DFT results

Zr₂Ni₂InBi (I4̄2d) was studied in DFT (r2SCAN), where its √⟨u_c²⟩ of Zr at 298 K equals 0.067 Å, its root-mean-square displacement of zirconium perpendicular to the c axis at 298 K equals 0.067 Å, its √⟨u_c²⟩ of Ni at 298 K equals 0.071 Å, its root-mean-square displacement of nickel perpendicular to the c axis at 298 K equals 0.071 Å, its √⟨u_c²⟩ of In at 298 K equals 0.069 Å and its root-mean-square displacement of indium perpendicular to the c axis at 298 K equals 0.071 Å.